Simulation summary

BeGe2P2 (space group #3); r2SCAN+rVV10; heat of formation: -0.24 eV per atom
CaMg2VO4 (space group #166); r2SCAN+U; heat of formation: -2.81 eV per atom
Ta3Ir3Bi2 (space group #160); r2SCAN+rVV10; heat of formation: -0.01 eV per atom
Sc2SiTe5 (space group #2), NM calculation; r2SCAN+rVV10; heat of formation: -0.93 eV per atom
S (space group C2/c); r2SCAN+D4; heat of formation: 0.05 eV per atom [experiment: S (monoclinic, P21/c): formation enthalpy = 0.3 kJ/mol (298 K, relative to rhombic S)]
Mn2Pt (space group #71); r²SCAN; heat of formation: -0.58 eV per atom
Ti3MoN5 (space group Cm); r²SCAN; heat of formation: -1.47 eV per atom
YFe2B2 (space group #139); r²SCAN; heat of formation: -0.34 eV per atom